Simulation summary

According to LDA, Sb4AlNAs4 (I-4, tetragonal) (under uniaxial strain of +1% in the [110] direction, other dimensions fixed) has a density of states within about 0.2 eV of the Fermi energy of 0.147 states/eV per atom.
According to rSCAN, MgVRu2 (P4/mmm, tetragonal) has a density of states within about 0.2 eV of the Fermi energy of 0.618 states/eV per atom and a Fermi-surface average of vF of 4.094 10⁵ m/s.
According to HSE06, La3RhAl3Ge2 (P-62m, hexagonal) has a density of states within about 0.2 eV of the Fermi energy of 0.227 states/eV per atom.
At the r²SCAN+SOC level, Au3BiTe4 (C2/m, monoclinic) (constrained to the Ag3BiTe4 lattice) shows a density of states within about 0.2 eV of the Fermi energy of 0.343 states/eV per atom.
At the r²SCAN+SOC level, V8Au (I4/mmm) (+2% biaxial strain in the (001) plane) shows a density of states within about 0.2 eV of the Fermi energy of 0.999 states/eV per atom.
At the LDA level, TaZn3 (P-6m2, hexagonal) (constrained to the TaAu3 lattice) shows a density of states within about 0.2 eV of the Fermi energy of 0.572 states/eV per atom and a Fermi-surface average of vF of 5.020 10⁵ m/s.
According to PBEsol, Sc2ZrN3 (P-3m1, trigonal) has a density of states within about 0.2 eV of the Fermi energy of 0.172 states/eV per atom, an arithmetic mean of the Voigt and Reuss shear moduli of 174.2 GPa, a Hill-averaged Young's modulus of 417.4 GPa, a single-crystal elastic constant C11 of 463.3 GPa, a single-crystal elastic constant C12 of 112.6 GPa and a single-crystal elastic constant C13 of 118.4 GPa.
According to mBEEF, Mg3Rh3Ge (R-3m, rhombohedral) has a density of states within about 0.2 eV of the Fermi energy of 0.164 states/eV per atom.
According to TASK, CaCo2O6 (P-31m) (on the lattice of CaIr2O6) has a density of states within about 0.2 eV of the Fermi energy of 0.542 states/eV per atom, a near-EF spin polarization of -99.64 % and a maximum local spin moment of 1.542 μB.
At the HSEsol level, P-Ti3AlC shows a density of states within about 0.2 eV of the Fermi energy of 0.413 states/eV per atom.
According to WC, TiZrIn (P63/mmc, hexagonal) has a density of states within about 0.2 eV of the Fermi energy of 1.174 states/eV per atom.
At the optB88-vdW level, HfPdAgSi2 (I-4m2) shows a density of states within about 0.2 eV of the Fermi energy of 0.303 states/eV per atom.
According to rSCAN, TiO (titanium(II) oxide) (P-62m, hexagonal) ((10-10)-plane biaxial strain: -2.4%, cell clamped out of plane) has a density of states within about 0.2 eV of the Fermi energy of 0.104 states/eV per atom.
At the r²SCAN level, CaLaZn (I4mm, tetragonal) shows a density of states within about 0.2 eV of the Fermi energy of 0.854 states/eV per atom, a Fermi-surface average of vF of 2.903 10⁵ m/s, an unscreened plasma energy averaged over polarisation directions of 2.772 eV, a basal-plane Drude plasma energy ħω_p of 3.251 eV, an ωp ∥ c of 1.381 eV and a bulk resistivity × MFP, directional mean of 22.69 10⁻¹⁶ Ω m².
At the LDA level, Ca4AuZn (P4/mmm, tetragonal) shows a density of states within about 0.2 eV of the Fermi energy of 0.843 states/eV per atom.
According to PBEsol, rock-salt ZrN (Fm-3m) (+2.25% shear strain between [001] and [110]) has a density of states within about 0.2 eV of the Fermi energy of 0.324 states/eV per atom, a Fermi-surface average of vF of 10.24 10⁵ m/s, an energy relative to the unstrained structure of 1.902 meV/atom and a shear stress of 2.471 GPa.
According to WC, ScMo5 (C2/m, monoclinic) (biaxial ε∥ = +0.75%, (001) plane) has a density of states within about 0.2 eV of the Fermi energy of 0.681 states/eV per atom, an energy relative to the unstrained structure of 2.250 meV/atom and a ⟨σ∥⟩ (tension positive) of 2.982 GPa.
At the PBEsol level, Cd2SnPbGe2P2As2 (P1, triclinic) shows a density of states within about 0.2 eV of the Fermi energy of 0.123 states/eV per atom.
According to LDA, Ag2Cu2InSn (I4mm, tetragonal) has a density of states within about 0.2 eV of the Fermi energy of 0.361 states/eV per atom.
At the v2-sregTM level, PbSi3CGe3 (Amm2) shows a density of states within about 0.2 eV of the Fermi energy of 0.256 states/eV per atom.
At the vdW-DF2 level, SrMg2Ag4 (I4/mmm, tetragonal) (remark: doubtful) shows a density of states within about 0.2 eV of the Fermi energy of 0.357 states/eV per atom.
At the LDA level, Ti2PtS4Se2 (P3m1, trigonal) shows a density of states within about 0.2 eV of the Fermi energy of 0.245 states/eV per atom.
At the r²SCAN level, Hf2Cu (P4/mmm, tetragonal) shows a density of states within about 0.2 eV of the Fermi energy of 1.113 states/eV per atom, an unscreened plasma energy averaged over polarisation directions of 3.510 eV, a basal-plane Drude plasma energy ħω_p of 3.587 eV, an ωp ∥ c of 3.351 eV, a bulk resistivity × MFP, directional mean of 12.12 10⁻¹⁶ Ω m² and a ρλ figure of merit for basal-plane transport of 11.55 10⁻¹⁶ Ω m².
At the HISS level, MnTlAl2 (I4/mmm, tetragonal) (remark: not the ground state) shows a density of states within about 0.2 eV of the Fermi energy of 0.381 states/eV per atom, a near-EF spin polarization of -18.85 % and a maximum local spin moment of 4.495 μB.